Calculated properties

| Compound | System | Functional | Remark | ΔBE (Si 2p, same atom, with defect minus without) [eV] |
|---|---|---|---|---|
| SiO2-covered Si(001) (model #3) | Si atom (bonded to 3 Si at 2.30 to 2.42 Å; 2.5 Å from the defect's centre; 2.3 Å into the Si from the interface) at a Si vacancy with added 2 H (charge -1; spin moment 1 μB; 3.4 Å into the Si from the interface) in a stack | r2SCAN ΔSCF on HSE06 geometries | atoms' shifts narrowly missed their lab check; one small model of the interface; the mean of any spin-split line; the frozen core made Si's shifts 12% too large in test molecules | -1.02 |